Calculated properties

formula, case, functional, remark, Fermi level above the 4H-SiC VBM at which charge states 0 and -1 have equal formation energy [eV]
near-interface H interstitial in nitrided SiO₂/4H-SiC on the polar faces, "1.2 Å into the amorphous SiO2 from interface 2, the C face, (000-1), of 4H-SiC against nitrided SiO2, bonded to 1 N at charge +1, bonded to 1 O at charge -1", HISS, "one site in one model; a metastable level in HSE06; the H stays a proton, with its electrons on the stack's own atoms; the same calculation in HSE06 missed its lab check", 2.28